DFT results

Formula & Space group & Case & Theory & Result \\
\hline
Ca₂Co₃Au & R-3m, rhombohedral & (10-10) plane strained biaxially by +2% & HISS & cell volume per atom 20.2 Å^3/atom \\
Ba2CdSeO6 & Fm-3m & - & MS2 & ΔEf -1.89 eV/atom \\